Calculated properties

With optB88-vdW//rev-vdW-DF2, we obtain for SiH₂Cl₂ adsorbed on the Ni/Si-terminated (111) surface of NiSi precovered with 1.9 Me-amd per nm² (1.54 nm² cell, Me-amd: N,N'-dimethylacetamidinate) (remark: the same calculation in rev-vdW-DF2 missed its lab check on clean surfaces; an adsorbed state may be short-lived; the search may have missed a lower arrangement of the layer) a binding energy to the surface (negative if bound) of -0.72 eV. With HSE06 on r2SCAN geometries, we obtain for magnesium-doped 4H-SiC (P6_3mc) with [Mg_Si] = 7.6×10²⁰ cm⁻³ (1.56% of that sublattice) (periodically repeated neutral dopants, k site coordinated by 4 C, r2SCAN lattice constants of the pristine host, site symmetry 3m, no SOC) (remark: not checked against measurements; another form is close in energy, and other methods may prefer it) a normalized valence-band group velocity (to the undoped band), corrected for dopant-superlattice folding, at the one-hole-per-dopant level of 0.91, a surviving spectral weight of the unfolded band (VB, at the energy for 1 hole/dopant) of 78 %, a percentage of valence-band character on Mg at the hole Fermi level for one hole per dopant of 0.7 % and an undoped-host share of the valence band on the replaced atom at the Fermi level for one hole per dopant of 0.4 %. With PBEsol ΔSCF on r2SCAN+rVV10 geometries, we obtain for a Hf atom (in C6H18HfN3; bonded to 3 N, and to 3 N of the surface) of the adsorbed product of the step N-H* + Hf(NMe2)4 → N-Hf(NMe2)3* + HNMe2 on θ-TaN(0001), with a full layer of NH in the places of the next N (coverage 1.12 per nm²) (remark: not checked against measurements; an idealized termination; the program warned about the relaxation's electronic state; the slab is probably too thin, so it may be 0.4 eV off; the product may have lower forms; less sure for a transition metal in a compound) a ΔBE(Hf 4f7/2) + Φ(adsorbate-free surface), relative to Hf coordinated to 4 N in gaseous Hf(NMe2)4 of -2.22 eV. Calculations on the gas-phase dissociative ionization e⁻ + W(CO)4(NCMe) → W(CO)4⁺ + MeCN + 2 e⁻ (NCMe: acetonitrile) with B2GP-PLYP-D3(BJ)//ωB97X-D3(BJ) (remark: not checked against measurements) yield a thermodynamic threshold (T = 0 K) of 9.97 eV.